crystal	symmetry	system	method	remark	result
FeCo2Ni2Pt	Amm2	Amm2 order with 57% unlike pairs	r2SCAN	-	DOS within ~0.4 eV of EF 0.810 states/eV per atom; spin polarisation in the vicinity of the Fermi level -63.52 %; highest spin magnetic moment among all atomic sites 3.091 μ_B; configurational energy (Cm ordering taken as zero) -3.033 meV/atom
BePbTe₄Zn₂	P3m1	-	PBEsol	-	CBM effective mass 0.66 m_0
Mg4Nb2O9	P63/m	-	TASK	-	computed energy band gap 5.28 eV
VRhTe	F-43m	-	HSE06	doubtful: it includes the strain energy of another functional's geometry	heat of formation -0.67 eV per atom
PtSn4	Ccce	+1% uniaxial strain along [100], other dimensions held	r2SCAN	-	⟨dNN⟩ 2.811 angstrom; smallest first-neighbour distance of platinum 2.811 angstrom; maximum first-shell Pt–neighbour separation r_max 2.819 angstrom
Hg₂PbTe₄Zn	R3m	-	PET-OMAD-S (machine-learned potential)	without LO-TO splitting	maximum zone-center phonon frequency (no LO-TO splitting) 168 cm-1
HfO₁₀Ta₂W	P4	at 10 GPa	r2SCAN	doubtful	hole effective mass (harmonic mean over directions) 0.578 m_0
ordered Ba₀.₅Sr₀.₅ZnSn	P3̄m1	-1.6% biaxial strain in the (0001) plane	PBEsol	-	average volume per atom 28.4 Å^3/atom
IrZn₃Zr₄	Pmmm	-	optB88-vdW	doubtful: it includes the strain energy of another functional's geometry	heat of formation -0.47 eV per atom
Au₂Mo	Cmcm	on the lattice of MoPd2	r2SCAN	-	⟨dNN⟩ 2.683 angstrom; ⟨dNN⟩ (Au site, 12-fold coordination) 2.768 angstrom
CCl3F3Sn	C2/m	-	HSE06+D3	doubtful	hole effective mass (harmonic mean over directions) 3.918 m_0
CsCaSbCl6	P312	-	DD-r2SCANH	-	computed minimum vertical band gap 6.007 eV; median energy of optical transitions 10.80 eV